Q: What does DFT-r2SCAN give for gallium arsenide in F4̄3m (tensile loading in the [210] direction, uniaxial stress state)?
A: The bond distance r_Ga–As (bond with the largest elongation, ε_tensile = 12.5%) is 2.572 Å, the bond distance r_Ga–As (bond with the largest elongation, ε_tensile = 15%) is 2.603 Å, the bond distance r_Ga–As (bond with the largest elongation, ε_tensile = 17.5%) is 2.634 Å, the bond distance r_Ga–As (bond with the largest elongation, ε_tensile = 20%) is 2.666 Å, the bond distance r_Ga–As (bond with the largest elongation, ε_tensile = 22.5%) is 2.698 Å and the bond distance r_Ga–As (bond with the largest elongation, ε_tensile = 25%) is 2.726 Å.